Simulation summary

r²SCAN+rVV10 predicts that SiHCl3 adsorbed on α-cristobalite SiO2(101) with 4.9 single silanols per nm² (coverage 0.61 per nm², intact) has a shortest hydrogen bond (O-H···Cl, from the surface's H to the acceptor) of 2.45 Å, a largest change in Si-Cl bond length on adsorption of 0.023 Å and a largest change in Si-H bond length on adsorption of -0.006 Å.